Simulation summary

When cubic Cs2CdPbF6 (space group Fm-3m) is calculated with DFT (PBEsol), the a-axis lattice constant is 9.271 Å, the ρ is 5.829 g/cm^3 and the mean nearest-neighbor separation is 2.458 Å.
When trigonal TiMoS3Te (space group P3m1) (at the lattice parameters of ZrMoS3Te) is calculated with r2SCAN+rVV10, the computed VBM–CBM gap is 0.0 eV.